Task: estimate the r2SCAN meta-GGA result for ordered Cd0.5Zn0.5SnO3 in R3.
Answer: hole mass (harmonic mean over directions) 2.577 m_e

Q: What does DFT (PBEsol) give for the (11-20) surface of Al2CTe in R3m (5.4 Å film)?
A: The electron affinity is 4.26 eV.

Q: What does WC give for ZnAg3 in P6_3/mmc?
A: The computed band gap is 0.00 eV.

Q: What does HSEsol give for ordered Mg0.75Zn0.25O in R-3m?
A: The computed widest gap near the Fermi level is 4.806 eV and the computed gap between filled and empty levels is 4.806 eV.